MACE-MPA-0+D3(BJ) (machine-learned potential) gives Al6MoO12 in No. 148 a bulk modulus K of 222 GPa.
SevenNet-l3i5 (machine-learned potential) predicts that Sc3IrO6 in No. 148 (ε_biax = -0.5% in the (0001) plane) has an E_strain of 0.368 meV per atom and an average in-plane stress (tensile positive) of -0.982 GPa.
MACE-MPA-0 (machine-learned potential) gives Zr3NO in No. 148 a bulk modulus K of 188 GPa.
HISS predicts that MnFe3B4 in C2/m has a theoretical electronic band gap of 0.00 eV.
PET-OMAD-S (machine-learned potential) predicts that Ag6AlIn3 in Cm has a formation energy from the elements of -0.01 eV/atom.
HISS gives Cu5Zn4Pb in No. 123 an electronic DOS in a window of about ±0.2 eV centered on the Fermi energy of 0.223 states/eV per atom.
r2SCAN gives In6N2P3Sb in No. 6 a formation energy from the elements of -0.10 eV/atom.
r2SCAN predicts that BaCu3O4 in No. 223 (remark: doubtful: two programs disagree under PBEsol) has a formation energy from the elements of -1.07 eV/atom.
PBEsol gives Ga2Si2O7 in No. 12 (remark: without LO-TO splitting) a highest optical phonon frequency at Γ of 1197 cm⁻¹.
PBEsol gives Mg2ZnCoF8 in No. 2 a net magnetic moment μ of 0.25 μB per atom.
GFN1-xTB (tight binding) predicts that Ti4O5 in I4/m has a cell volume per atom of 10.0 A^3/atom.
HSE06 predicts that K3NaAu2As2 in Pm (at 2 GPa) has a cell volume per atom of 26.5 A^3/atom.